| Crystal | System | Method | Remark | ¹⁷O quadrupolar coupling constant C_Q [MHz] |
|---|---|---|---|---|
| a-InGaZnO4 (cooling rate 270 K/ps) | O atom (bonded to 1 Ga and 2 Zn; 2.50 Å from the defect) at interstitial H (charge +1; as a hydroxyl; nearest metals Zn at 2.6 Å, In at 2.6 Å, In at 2.7 Å, Ga at 3.4 Å and Ga at 3.4 Å) | HSE06 on r2SCAN geometries | such values missed their lab check; a learned potential made the glass | 5.30 |